DFT results

We ran r²SCAN on the (131) surface of Na3Er2IrS6 (space group C2/m) and found that its surface formation energy is 0.56 J m-2.